Computed values

HSEsol gives Mn2CdPb2Se3Br4 in C2/m a formation enthalpy of -0.9 eV atom⁻¹.
r²SCAN predicts that ZrO(O2) in P21/m has a formation enthalpy of -2.6 eV atom⁻¹.
r²SCAN+rVV10 predicts that tetragonal WSi2 in I4/mmm has a formation enthalpy of -0.3 eV atom⁻¹. In the lab, WSi2 (I4/mmm) shows a formation enthalpy of -22 kcal/mol (C11 tetragonal).
r²SCAN+rVV10 gives Rb2AgVSe4 in Ibam a formation enthalpy of -1.0 eV atom⁻¹.